Calculated properties

one-shot HSE06 on r2SCAN+rVV10 orbitals and geometries run on a free-standing (111) film of 5 cation layers cut from polar orthorhombic (Pca21) HfO2, polar axis c, with 1 × (O replaced by N on the positive face and O replaced by F on the negative face) per 45 Å² cell (remark: not checked against measurements; the k-mesh can miss a band edge) finished: IE (positive polar face) = 7.19 eV, IP (P⁻ surface) = 7.57 eV, electron affinity (EA) on the face with positive polarisation charge = 1.73 eV, electron affinity of the negative polar surface = 2.10 eV, calculated band gap (counting any surface states) = 5.46 eV
HSE06 on r2SCAN+rVV10 geometries run on slab model of the orthorhombic Pca21 ZrO2 (001) surface (free-standing, 2 cation layers), polar along c, 2 O removed from each face per 27 Å² cell and 2 F added per O removed, polarity labels refer to the as-cut slab (remark: not checked against measurements; the film left that phase as it relaxed, and what it became depends on the search; the k-mesh can miss a band edge) finished: IE (positive polar face) = 8.77 eV, IP (P⁻ surface) = 8.77 eV, electron affinity (EA) on the face with positive polarisation charge = 2.85 eV, electron affinity of the negative polar surface = 2.85 eV, calculated band gap (counting any surface states) = 5.92 eV